Computed values

1. Zr2SbS in R3m, on the lattice of Ti2SbS: DFT-PBEsol ρph(300 K) in the ab plane 15.97 uOhm cm, phonon-limited resistivity along the c axis at 300 K 15.01 uOhm cm, λe-ph 0.423, electron mean free path at 300 K 7.762 nm
2. AgRhCa in Imma: rev-vdW-DF2 calculated band gap Eg 0.00 eV
3. wurtzite BP in P63mc, -1.6% uniaxial strain along [11-20]: DFT-PBEsol lowest zone-centre optic mode frequency (negative when imaginary) 209.5 cm⁻¹
4. BaSeI in C2/m: r2SCAN+SOC atomic volume 39.8 Å³/atom
5. L12 Pd3Pt, -3% biaxial strain in the (001) plane, other dimensions held: EAM (force field) lowest zone-centre optic mode frequency (negative when imaginary) 135.9 cm⁻¹
6. MgYScCo2 in I-4m2: DFT-r2SCAN formation enthalpy 0.05 eV per atom
7. Ga2In2AsP2Sb in P2: DFT-PBEsol formation enthalpy -0.18 eV per atom
8. SnHf2Se6 in P-3m1: rVV10 lowest zone-centre optic mode frequency (negative when imaginary) 17.53 cm⁻¹